At the r2SCAN level, orthorhombic ordered Mg0.2Zn0.8O (Cmc21) shows a net moment of 0.0 μB/atom. At the r2SCAN level, LuCuZnAs2 (Pnma) shows a net moment of 0.0 μB/atom. According to PBEsol, hexagonal Mo2CaC3 (P63/mmc) has a net moment of 0.0 μB/atom. According to r2SCAN, tetragonal InFe2CuSe4 (I-42m) has a net moment of 0.0 μB/atom. At the r2SCAN+D4 level, tetragonal zirconium silicon telluride (ZrSiTe) (P4/nmm) shows a net moment of 0.0 μB/atom. According to r2SCAN+D4, rhombohedral ZrY4N3Cl4 (R-3m) has a net moment of 0.0 μB/atom. According to r2SCAN+rVV10, tetragonal Pt2Ru (P4/nmm) has a net moment of 0.0 μB/atom. According to r2SCAN+rVV10, Cs2HgSiTe4 (I-42m) has a net moment of 0.0 μB/atom. According to r2SCAN, tetragonal indium bismuthide (InBi) (P4/mmm) has a net moment of 0.0 μB/atom. At the r2SCAN+rVV10 level, rhombohedral ordered PbSe0.5S0.5 (R-3m) shows a net moment of 0.0 μB/atom. At the r2SCAN0 level, hexagonal lanthanum arsenate (LaAsO4) (P6222) shows a net moment of 0.0 μB/atom. At the r2SCAN+D4 level, MoO2 (P63/mmc) shows a net moment of 0.0 μB/atom. At the r2SCAN level, rhombohedral Sc2NaB2O2 (R-3m) shows a net moment of 0.0 μB/atom. According to vdW-DF3-opt2, monoclinic ScTeSe4 (C2/m) has a net moment of 0.0 μB/atom. According to r2SCAN, cubic SnCdAg4 (F-43m) has a net moment of 0.0 μB/atom. At the r2SCAN level, monoclinic TiLaSrN3 (C2/c) shows a net moment of 0.0 μB/atom.